Simulation summary

Formula, Symmetry, Case, Theory, Remark, Result, measured
AuAlPCl, R3m, -, PBE+D3(BJ), -, density 6.255 g/cm³; mean distance to the nearest neighbour 2.505 Å; lattice constant a 3.670 Å; lattice constant c 19.83 Å; mean distance from the Cl site to its 3 nearest neighbours 2.668 Å, -
monoclinic VSnS₄, "P2/m, monoclinic", -, PBE+D3(BJ), not the ground state, density 4.236 g/cm³; mean distance to the nearest neighbour 2.412 Å; lattice constant a 5.409 Å; lattice constant b 3.439 Å; lattice constant c 6.279 Å; β of the conventional cell 90.60 °, -
beta-cobalt, -, -, DFT (PBEsol), -, density 9.433 g/cm³; mean distance to the nearest neighbour 2.448 Å; lattice constant a 3.462 Å; mean distance from the Co site to its 12 nearest neighbours 2.448 Å, "density = 8.8 g/cm³ (fcc, 298 K), a = 3.545 Å (α (fcc), above 422 °C)"
YMn3Hf3Ge6, P6mm, -, DFT (PBEsol), -, density 9.191 g/cm³; mean distance to the nearest neighbour 2.569 Å; lattice constant a 5.522 Å; lattice constant c 8.382 Å; mean distance from the Hf site to its 10 nearest neighbours 2.801 Å, -
trigonal PbZn₂S₂Se, "P3m1, trigonal", -, DFT (PBE), -, density 5.285 g/cm³; mean distance to the nearest neighbour 2.507 Å; lattice constant a 3.959 Å; lattice constant c 22.27 Å; mean distance from the Pb site to its 4 nearest neighbours 2.929 Å, -
rhombohedral Li₃Ru₃PdO₈, "R3̄m, rhombohedral", -, r2SCAN meta-GGA, -, density 6.144 g/cm³; mean distance to the nearest neighbour 2.062 Å; lattice constant a 6.014 Å; lattice constant c 14.46 Å; mean distance from the Ru site to its 6 nearest neighbours 2.073 Å, -
cubic InBTeF₄, "F4̄3m, cubic", -, DFT (PBE), -, density 4.784 g/cm³; mean distance to the nearest neighbour 1.929 Å; lattice constant a 7.703 Å; mean distance from the Te site to its 20 nearest neighbours 3.230 Å, -
tetragonal K₂BiNbO₆, "P4/mmm, tetragonal", -, DFT (PBEsol), -, density 5.778 g/cm³; mean distance to the nearest neighbour 2.176 Å; lattice constant a 4.091 Å; lattice constant c 8.176 Å; mean distance from the Bi site to its 6 nearest neighbours 2.078 Å, -
hexagonal MoReS₄, "P6̄m2, hexagonal", -, PBE+D3(BJ), -, density 6.673 g/cm³; mean distance to the nearest neighbour 2.398 Å; lattice constant a 3.143 Å; lattice constant c 11.94 Å; mean distance from the S site to its 3 nearest neighbours 2.398 Å, -
cubic MgCdGa₄O₈, "F4̄3m, cubic", uniaxial [110] strain of -2%, DFT (PBEsol), -, density 5.900 g/cm³; mean distance to the nearest neighbour 2.000 Å; shortest distance from Cd to its first shell of neighbours 2.099 Å; longest distance from Cd to its first shell of neighbours 2.099 Å; mean transverse strain 0.651 %, -
rhombohedral SrSc₂ZrO₆, "R32, rhombohedral", -, DFT (PBEsol), -, density 4.831 g/cm³; mean distance to the nearest neighbour 2.043 Å; lattice constant a 5.626 Å; lattice constant c 13.72 Å; mean distance from the Zr site to its 3 nearest neighbours 1.998 Å, -
monoclinic H₂ZnSiO₄, "Pm, monoclinic", -, DFT (PBEsol), -, density 4.507 g/cm³; mean distance to the nearest neighbour 1.355 Å; lattice constant a 4.325 Å; lattice constant b 2.813 Å; lattice constant c 4.841 Å; β of the conventional cell 94.00 °, -
orthorhombic MgHgSeTe, "Pmm2, orthorhombic", -, DFT (PBE), -, density 5.586 g/cm³; mean distance to the nearest neighbour 2.700 Å; lattice constant a 4.520 Å; lattice constant b 4.526 Å; lattice constant c 6.269 Å; mean distance from the Mg site to its 4 nearest neighbours 2.712 Å, -
Si2TiO6, P-3m1, -, DFT (PBEsol), -, density 4.425 g/cm³; mean distance to the nearest neighbour 1.832 Å; lattice constant a 3.455 Å; lattice constant c 7.261 Å; mean distance from the Si site to its 8 nearest neighbours 1.987 Å, -
trigonal Hg₃SeTe₂, "P3m1, trigonal", -, DFT (PBEsol), -, density 7.914 g/cm³; mean distance to the nearest neighbour 2.751 Å; lattice constant a 4.519 Å; lattice constant c 22.21 Å; mean distance from the Hg site to its 4 nearest neighbours 2.772 Å, -
trigonal NbMoCSi, "P3m1, trigonal", -, DFT (PBEsol), -, density 7.337 g/cm³; mean distance to the nearest neighbour 2.292 Å; lattice constant a 2.973 Å; lattice constant c 6.768 Å; mean distance from the Nb site to its 3 nearest neighbours 2.256 Å, -